S substituting for Si at the coincidence interface of tetragonal WSi2(110) with Ti-terminated TiN(111) (one solute atom per 0.71 nm², matched at 4:9 surface cells, rotated by 0.2°, TiN strained by 1.2% and 0.4%) was studied in r²SCAN (remark: not checked against measurements; an idealized interface, with no sites tried inside the TiN; the conductor would break within itself first), where its free-surface segregation energy from a substitutional site in bulk WSi2 (negative if bound), solute on the WSi2 fracture surface equals -3.10 eV.